First-principles data

Q: What does HISS give for Al on Si's site next to Al on Si's site in 4H-SiC (P63mc) (on the hexagonal site of Si and the hexagonal site of Si, net spin 1 μB at charge -1 and 0 μB at charge -2) (remark: the pair isn't bound at some charges; such values missed their lab check)?
A: The full width at half maximum of the emission band at 0 K for electron capture at charge -1 is 0.47 eV and the emission linewidth at 0 K for hole capture by the -2 charge state is 0.36 eV.